First-principles data

Crystal & Symmetry & System & Functional & Remark & Shortest F-V distance [Å] & Distance of F from the nearest ideal V site [Å] \\
\hline
V & Im-3m & interstitial F, most stable site, F next to 6 V & r²SCAN & run without spin, though r2SCAN would give the crystal moments & 1.95 & 1.49 \\